DFT results

We ran DFT (r2SCAN) on the complex formed by C at the O position and Hf at the Al position (C_O–Hf_Al) in alpha-Al2O3 (No. 167) (defect charge of -1) (remark: such values missed their lab check, which had only other elements) and found that its aluminum 2p initial-state core-level shift (CLS) in binding energy with respect to the pristine crystal, for the one atom with the lower value among 2 inequivalent types 2.2 Å from the center of the defect is -1.28 eV, its initial-state chemical shift of the aluminum 2p binding energy, referenced to the perfect lattice, for the atom with the higher value of 2 distinct kinds lying 2.2 Å from the centre of the defect is -1.13 eV and its initial-state chemical shift of the aluminum 2p binding energy for one atom 2.6 Å from the centre of the defect, referenced to the perfect lattice is -1.36 eV.

We ran DFT (r2SCAN) on the complex formed by Hf at the Al position and Mg at the Al position (Hf_Al–Mg_Al) in AlN (defect charge of 0) (remark: such values missed their lab check, which had only other elements) and found that its mean initial-state Al 2p binding energy shift of 2 atoms at 2.7 Å from the defect centre, relative to the pristine crystal is -0.07 eV, its initial-state chemical shift of the aluminum 2p binding energy for one atom 3.7 Å from the centre of the defect, referenced to the perfect lattice is 0.08 eV, its mean initial-state Al 2p binding energy shift of 2 atoms at 4.1 Å from the defect centre, relative to the pristine crystal is -0.29 eV and its mean initial-state Al 2p binding energy shift of 2 atoms at 4.3 Å from the defect centre, relative to the pristine crystal is -0.23 eV.